Calculated properties

Crystal & Symmetry & observed & Functional & ε$_{∞}$ & Lowest optical phonon frequency [1/cm] & Highest zone-centre vibrational frequency including the LO shift [1/cm] & Greatest of the three principal refractive indices & Largest principal value of Z*(Ta) [e] \\
\hline
tantalum oxide Ta$_{2}$O$_{5}$ & C2/m, #12 & Ta2O5 (phase not stated): electronic permittivity 4.84 (refractive index squared) & r2SCAN & 4.70 & 63 & 1008 & 2.34 & 8.97 \\